Simulation summary

## Si(100)-(2×1), with one Br on each dimer atom, etch step (*Si)2(*SiBr)SiBr + MeOH(g) → (*Si)2(*SiBr)Si(OCH3) + HBr(g) (MeOH replacing Br), 1.18 nm² cell
rev-vdW-DF2//r2SCAN+rVV10 results
remark: not checked against measurements
adsorption energy ΔE_ads of the unreacted species (more negative = more strongly bound): -0.21 eV
energy of reaction for infinitely separated reactants and products: 0.11 eV
ΔE_rxn from isolated reactants to adsorbed products (before desorption): -0.09 eV
desorption energy of the gas-phase product: 0.20 eV

## 3C-SiC in F-43m, B on Si's site next to interstitial H, 3C polytype, charge 0, C3v symmetry, local vibrational mode: the highest of 2, mainly a stretch of C-H
DFT (r2SCAN) results
fraction of the mode's kinetic energy localized on the defect's H atom: 0.94
fraction of the mode's kinetic energy on a C atom 1.09 Å from the defect's H atom: 0.06
angle between ⟨111⟩ and the displacement of the defect H atom: 0 degrees

## fluorinated monoclinic HfO2(-111), with 18.3 F per nm², ligand transfer F* + Ga(CH3)3 → CH3* + GaF(CH3)2, which hands CH3 to a top Hf atom (originally bonded to 5 F and 3 O), 1.31 nm² cell
rev-vdW-DF2//r2SCAN+rVV10 results
remark: not checked against measurements; the starting site has a lower form; the surface is metastable, as it has a lower form
energy of the most stable bound state found, relative to the separated reactants: -0.99 eV
ΔE_reaction, most strongly bound state found to noninteracting products: 1.96 eV

## SiH₃CH₃(ads) → CH₃(ads) + SiH₃(ads) on the Si-terminated (101̄2) surface of NbSi₂ at a CH₃O precoverage of 7.8 nm⁻², 1.53 nm² cell
RPBE//rev-vdW-DF2 results
remark: the surface itself rearranges; an adsorbed state may be short-lived; the layer rearranges into a higher form than its reference, and a lower one may exist; only an estimate, as no saddle converged; the reactant is unbound in this method, so this means little
activation barrier relative to the adsorbed reactant: 3.52 eV

## HfZrO₄ in Pc, vacancy–aluminum complex (V_{O}–Al_{Zr}), polar orthorhombic phase, Hf and Zr in alternate (001) planes, charge 0, spin 1/2, on the O site with 2 Hf and 2 Zr at a mean 2.19 Å, about C1 symmetry, nucleus: Al with 6 O at 1.90 to 2.14 Å, part of the defect, 3.8 Å from the atom with the most spin
r2SCAN on HSE06 geometries results
e²qQ/h of ²⁷Al: -4.07 MHz
Voronoi atomic spin population ρ: 0.002 electrons

## interstitial La in amorphous Na₂Si₂O₅, charge +1, Fermi level at mid-gap, mean over cells' lowest sites
r2SCAN+rVV10 on r2SCAN geometries results
remark: not checked against measurements; a learned potential made the glass
incorporation energy with respect to bulk La: -2.99 eV
E_sol vs. isolated La atom: -7.20 eV

## vacancy-compensated Eu-doped Pca2₁ Hf₀.₅Zr₀.₅O₂, Eu on 12.5% of cation sites and vacancies on 3.12% of O sites, stress-free, one quasi-random Hf14Zr14Eu4O62 cell, single domain, axis 1 the long one and 3 along the polarization as counted from fluorite
DFT (LDA) results
remark: not checked against measurements
elastic stiffness C44: 70 GPa
elastic stiffness C55: 67 GPa
elastic stiffness C66: 97 GPa

## fluorinated α-phase Al₂O₃(0001) with 10.2 F per square nanometre, reaction Al* + 3 F* + PEt3(g) → Al vacancy + AlF3(PEt3)(g) at a top Al atom (originally bonded to 3 F and 3 O), in a rebuilt form of the surface, 1.37 nm² cell
ωB97M-V//r2SCAN+rVV10 results
remark: not checked against measurements; the surface has many rebuilt forms, and lower ones may exist
overall reaction energy per removed atom: 3.01 eV

## ZrN in Fm3̄m, under a constant hydrostatic tension of 2 GPa, in tension along [111], other stresses relaxed, stress and strain counted from the hydrostatic state
DFT (r2SCAN) results
remark: past the first instability in r2SCAN
separation of the zirconium–nitrogen neighbours most extended by the load at 50% applied tensile strain: 2.679 angstrom

## interstitial Ta in amorphous Ru₇₂B₂₈, relaxed from the largest voids, mean over sites
PBEsol on r2SCAN geometries results
remark: not checked against measurements; a learned potential made the glass
incorporation energy with respect to bulk Ta: -0.17 eV

## β-Si3N4(0001) with 6.0 NH2 and 6.0 NH per nm², band of the scissor of NH2 bonded to Hf (mixed with the scissor of NH2 bonded to Hf and Si; scissor of NH2 bonded to Si; 2 modes per cell) at the reacting site before the step N-HfCl(NH2)2* + NH3 → N-Hf(NH2)3* + HCl (earlier: HfCl4 binds at N-H and loses Cl as HCl, then NH3 replaces the grafted group's Cl with NH2, releasing HCl (twice)), 1.5 nm² cell
rev-vdW-DF2 results
remark: such values missed their lab check in r2SCAN+rVV10
harmonic vibrational frequency (intensity-weighted average): 1501 1/cm

## MgZnO₂ in Pmc2₁, tantalum dopant on a zinc site (Ta_{Zn}), an ordered alloy
r2SCAN with HSE06 band edges results
remark: a lower state may be missing; an unsure finite-size correction; such peaks were too low in GaN
luminescence band maximum for radiative capture of a hole by the defect with charge +1: 2.34 eV

## Ni_6 on single-layer MoTe₂, lowest form found, unreacted with the surface
r2SCAN+rVV10 results
remark: this method missed its lab check; an atom lies within the surface; rests on an intact structure that is metastable against reacting with the surface
E/atom above the bulk metal: 1.53 eV
Eb = (E_slab + n E_atom − E_cluster/slab)/n: 3.32 eV
ΔE of fission into supported clusters of size 4 and 2: -2.18 eV
ΔE of fission into supported clusters of size 3 and 3: -2.54 eV

## scandium solute at the Σ3[11̄0](111) symmetrical tilt grain boundary in body-centered cubic molybdenum, substituting for Mo 2.9 Å from the boundary plane, one solute atom per 0.69 nm²
DFT (r2SCAN) results
remark: this method missed its lab check
segregation energy from substitutional solution in bulk molybdenum (negative when the solute is bound): 0.20 eV

## GaAlSb2 in P-4m2, Hf on Ga's site, an ordered alloy
G0W0 from r2SCAN + r2SCAN+rVV10 relaxation energies results
remark: spin-orbit coupling matters here, and is left out; less sure for a partly filled d or f shell; not converged with the cell's size; not checked against measurements
charge-state transition level (+/0) referenced to the VBM: 0.97 eV

## NH₂ on Ru(101̄5) precovered with C10H14 (p-cymene) at 0.6 per nm², 1.69 nm² cell, cymene: p-cymene
r2SCAN+rVV10//rev-vdW-DF2 results
remark: the same calculation in rev-vdW-DF2 missed its lab check on clean surfaces; the search may have missed a lower arrangement of the layer
E_f (vs. NH₃(g), H₂(g)): -1.33 eV

## bismuth cluster (n = 3) on a bare GaN(101̄0) substrate, lowest form found, unreacted with the surface
r2SCAN+rVV10 results
remark: this method missed its lab check
binding energy per atom relative to isolated adatoms (positive = bound): 0.59 eV
dissociation energy for loss of one atom as an isolated adatom: 0.44 eV
Eb = (E_slab + n E_atom − E_cluster/slab)/n: 2.68 eV

## Si vacancy near the interface in a HfO₂/SiO₂/Si₀.₅Ge₀.₅(001) stack, Si₀.₅Ge₀.₅ strained to Si, 7.4 Å into the Si0.5Ge0.5 from interface 1, the upper (001) face of Si0.5Ge0.5 against SiO2, at a site bonded to 4 Si
hybrid DFT (HSE06) results
remark: one site in one model; the defect moves or rebonds away from this site; its rebonding leaves an atom further out short of a bond
net spin moment, q = +1: 1 μ_B
minimum silicon–silicon separation across the vacancy in the +1 charge state: 2.35 angstrom
largest local magnetic moment by Hirshfeld analysis, on Ge, charge state +1: 0.38 μ_B

## F-43m phase of BP with Mg-for-B substitution at 3.12% of the B positions (doping level 1.3×10²¹ cm⁻³), periodic array of neutral dopants, at the undoped r2SCAN lattice, no spin-orbit coupling
HSE06 on r2SCAN geometries results
remark: not checked against measurements
calculated host Eg without dopants: 1.961 eV

## amorphous HfAl2O5, reaction Hf-O + HCl → Hf-Cl + H-O of one molecule with one Hf-O bond, at one 2.07 Å bond picked as typical, with the attacked Hf bonded to 7 O, and the leaving O to 1 Al and 2 Hf at angles of 109° and 114° to the bond, in the product
r2SCAN+rVV10 results
remark: a learned potential made the glass; other bonds change too; the molecule falls apart with no barrier; the attacked bond doesn't fully break
Bader charge on the attacked Hf atom: 2.61 e
q_Bader(leaving O): -1.42 e
Bader effective charge of the Cl atom originating from the molecule: -0.67 e
partial charge (Bader) on the transferred H: 0.66 e

## amorphous InGaO_x (In/Ga = 1/5), O atom (bonded to 3 Ga; 2.43 Å from the defect) (the higher in coupling of 2 such) at an O vacancy (charge +2; the missing O was bonded to 1 In and 2 Ga; nearest metals Ga at 2.2 Å, Ga at 2.4 Å, Ga at 2.8 Å, Ga at 2.8 Å and In at 2.9 Å)
DFT (r2SCAN) results
remark: such values missed their lab check; a learned potential made the glass
¹⁷O C_Q: 6.01 MHz
η (EFG): 0.32

## bare (110)-oriented NiAl surface, ordered monolayer of the phosphonic acid C18H39O3P (R-PO(OH)2 → RPO3* + H2, R = octadecyl), 3.46 molecules per nm², 2 per cell
rev-vdW-DF2 results
remark: not checked against measurements; the molecules pull a cation off the surface, and may etch it
monolayer formation energy per molecule from the uncoated substrate and the vapor (negative values favorable): -4.25 eV
area-normalized reaction energy with respect to the uncoated substrate and the vapor (negative values favorable): -14.7 eV/nm²

## bixbyite In₂O₃ in Ia3̄, titanium–nitrogen complex (Ti_{In}–N_{O}), charge +3, spin 1/2, on the In site with 6 O at a mean 2.19 Å, about C1 symmetry, nucleus: Ti with 5 O at 1.94 to 2.00 Å and 1 N at 1.97 Å, part of the defect, 1.97 Å from the atom with the most spin
hybrid DFT (HSE06) results
remark: transition-metal guests' couplings missed their lab check
isotropic part of the ⁴⁷Ti hyperfine tensor: 3.46 MHz
A_dip(⁴⁷Ti) (A∥ = A_iso + 2A_dip): 0.36 MHz

## In-Ga-Zn oxide (amorphous, 1:2:1 metal atomic ratio), H atom (of a hydroxyl; nearest O at 0.972 and 2.21 Å; its O has In at 2.15 Å (which has 6 O), In at 2.36 Å (6 O), In at 2.47 Å (6 O)) at interstitial H (charge -1; as a hydroxyl; nearest metals In at 2.7 Å, In at 2.9 Å, Ga at 3.1 Å, Ga at 3.2 Å and In at 3.2 Å)
HSE06 on r2SCAN geometries results
remark: such values missed their lab check, which had only other elements; a learned potential made the glass; metals trap two of the electrons, and in HSE06 such forms are almost never as stable as charge +1; includes a lasting rearrangement of the glass
²H quadrupole coupling constant C_Q: 0.280 MHz
η (EFG): 0.00